DFT results

Cr$_3$Cu$_2$ (I4/mmm), at 4 GPa by r2SCAN+rVV10 (remark: doubtful) -> atomic volume 12.2 Å^3/atom
Rh$_3$Al (I4/mmm) by LDA -> formation energy per atom -0.48 eV atom⁻¹
TaNbMo$_3$ (I4mm) by MS1 -> formation energy per atom -0.16 eV atom⁻¹
TaNi$_6$Al (P4/mmm) by r²SCAN -> lowest Γ-point phonon frequency excluding acoustic modes (imaginary reported as negative) 144.2 1/cm